Calculated properties

Compound & Space group & System & Functional & Remark & Result \\
\hline
bare (110) face of tungsten & - & bis(tert-butylimido)bis(dimethylamido)molybdenum adsorbed on a full inhibitor layer of acetic acid (bound by AcOH → C2H3O2* + ½ H2; 7.4 per nm²), 1.48 nm² cell, gas at 10 Pa & transition-state theory on r²SCAN+rVV10 & not checked against measurements; with estimated vibrations & log10 of the equilibrium fractional coverage by the intact molecule, ignoring reactions (250 °C) -10.1 \\
O_i in a-In-Ga-Zn-O (In:Ga:Zn = 3:2:1) & - & at a site where it rests at charge 0 as a peroxide ion, with O bonded to Ga at 1.93 Å, In at 2.28 Å, and O bonded to In at 2.25 Å, Fermi level at the conduction band minimum, against ½O2 & HSE06 & a learned potential made the glass; not checked against measurements, and a related check on crystals missed; one site in one model; includes a lasting rearrangement of the glass & formation energy (charge 0) 0.69 eV \\
low-density amorphous InGaZnO$_{4}$ (4.75 g/cm³) & - & Zn atom (bonded to 4 O at 1.92 to 2.14 Å), defect-free, quenched sample 5 & r2SCAN & such values missed their lab check; a learned potential made the glass & quadrupole coupling C_Q of ⁶⁷Zn 23.0 MHz; field-gradient asymmetry η 0.24 \\
H-terminated Si(001)-(2×1) & - & band of the wag of SiH2 bonded to two Si (one mode per cell) at the reacting site before the step H* + H* → H2(g) (with one atom from each of two neighbouring top atoms that aren't dimerised (SiH-H and GeH-H); each site atom also has an outer H), 2.4 nm² cell & rev-vdW-DF2 & - & harmonic wavenumber 629 cm-1 \\
amorphous In-Ga oxide (In:Ga = 1:1) & - & In atom (bonded to 6 O; to 5 O without the defect; 3.12 Å from the defect) at interstitial H (charge -1; as H on metal; nearest metals Ga at 1.8 Å, In at 2.0 Å, In at 2.7 Å, In at 3.1 Å and In at 3.4 Å) & LAK on r²SCAN geometries & such values missed their lab check, which had only other elements; a learned potential made the glass; usually not the lowest form at this charge; includes a lasting rearrangement of the glass & quadrupole coupling C_Q of ¹¹⁵In -228 MHz \\
am-Al$_{2}$O$_{3}$ with a surface OH concentration of 7.2 per nm² & - & Cl atom (bonded to Hf; accepting an H bond from O; Cl-Hf 2.47 Å; one of 2 alike) of intact adsorbed HfCl4, coverage 0.90 per nm² & PBEsol ΔSCF on r²SCAN+rVV10 geometries & its lab check passed, but had no case like this; one small patch, and a learned potential made the glass; the surface is metastable, as it has a lower form; a bond of the surface opens & core-level Cl 2p3/2 binding energy (from the vacuum level of the adsorbate-free surface, calibrated to one measured line) 202.96 eV \\
Ru(C6H6)(chd) adsorbed on Ru/Si-terminated CsCl-type RuSi(110) & - & chd: 1,3-cyclohexadiene & detailed balance with unit sticking on optB88-vdW//rev-vdW-DF2 & the same calculation in rev-vdW-DF2 missed its lab check on binding energies & log10 of the desorption rate constant in s⁻¹ (200 °C) 8.3; log10 of the desorption rate constant in s⁻¹ (300 °C) 9.9; log10 of the desorption rate constant in s⁻¹ (400 °C) 11.0 \\
P at the Σ5 (310)[001] symmetric tilt grain boundary in bcc Mo & - & interstitial, 1.27 solute atoms per nm² & r2SCAN & - & shortest P-Mo distance 2.36 Å; Bader charge of the P solute -1.28 e; expansion normal to the boundary, relative to the clean one 0.13 Å \\
aqueous [Ce(HO2)2(OH)(H2O)4] & - & roughly square antiprismatic, doublet, ligand bound by 2 O and 1 OH, protonated at O and coordinated O; ligand, in any protonation state: peroxide & ωB97M-V/SMD//B3LYP-D4 with no outer waters & - & lowest Wiberg bond order from Ce to the ligand's O 0.51; highest Wiberg bond order from Ce to the ligand's O 0.56; Wiberg bond order from Ce to the ligand's OH 0.22; Wiberg bond order from Ce to hydroxide 0.74; lowest Wiberg bond order from Ce to water 0.22; highest Wiberg bond order from Ce to water 0.25 \\
F-terminated α-quartz SiO$_{2}$(0001) (9.7 F/nm²) & - & etch step (*O)SiF3 + HCl(g) → *OH + SiClF3(g) (HCl breaking the last Si-O back bond; once the site has reacted with 1 HF), 1.44 nm² cell & r²SCAN+rVV10 & - & zero-point correction to the activation barrier (from the adsorbed state) -0.02 eV; zero-point correction to the transition-state energy (relative to the separated reactants) 0.01 eV; zero-point correction to the adsorption energy before reaction 0.03 eV; zero-point correction to the reaction energy (from the separated reactants to the separated products) 0.10 eV \\
Si2N2O & Cmc21 & vacancy of O next to interstitial H, charge -1, C1 symmetry, local vibrational mode: the highest of 2, mainly a stretch of Si-H & r2SCAN & - & isotope shift of the harmonic wavenumber (D in place of the defect's H) -526.8 cm-1; harmonic H/D wavenumber ratio (D in place of the defect's H) 1.394; isotope shift of the harmonic wavenumber (³⁰Si in place of ²⁸Si at a Si 1.55 Å from the defect's H) -1.3 cm-1 \\
a random bcc Mo0.75Ta0.25 alloy & - & - & r2SCAN & - & lattice constant a 3.185 Å; mean Mo-Mo bond length 2.748 Å; mean Mo-Ta bond length 2.766 Å; mean Ta-Ta bond length 2.815 Å \\